The (100) surface of BiInTe in Pnma (ending in InTe over Bi, from the bulk band edges) was studied in r²SCAN+rVV10, where its ionisation energy equals 5.3 eV.